{"compound": "Ti2V3C4", "space_group": "C2/m", "method": "r2SCAN", "bulk modulus [GPa]": 235}
{"compound": "MoB2O6", "space_group": "Pmn21", "method": "r²SCAN+U", "bulk modulus [GPa]": 16}
{"compound": "Gd16Si7O36(AsO4)", "space_group": "P1", "method": "r2SCAN", "bulk modulus [GPa]": 140}
{"compound": "Sc2InO", "space_group": "Cmcm", "method": "r2SCAN", "bulk modulus [GPa]": 99}
{"compound": "Al4GeSe2", "space_group": "R-3m", "method": "r2SCAN", "bulk modulus [GPa]": 26}
{"compound": "CsSc11Te8Se8", "space_group": "R-3m", "method": "r²SCAN+rVV10", "bulk modulus [GPa]": 23}
{"compound": "Ra3Mo2O9", "space_group": "R-3c", "method": "r²SCAN+U", "bulk modulus [GPa]": 72}
{"compound": "Fe7Pd3", "space_group": "P4/mmm", "method": "r2SCAN", "bulk modulus [GPa]": 170}
{"compound": "tritin tetroxide (Sn3O4)", "space_group": "P21/c", "method": "r²SCAN+rVV10", "bulk modulus [GPa]": 42}
{"compound": "ZrTa2Be2C4", "space_group": "R-3m", "method": "r2SCAN", "bulk modulus [GPa]": 271}
{"compound": "La3AlBr3", "space_group": "Pm-3m", "method": "r²SCAN+rVV10", "bulk modulus [GPa]": 45}
{"compound": "Hg2Ru2O7", "space_group": "Fd-3m", "method": "r2SCAN", "bulk modulus [GPa]": 182}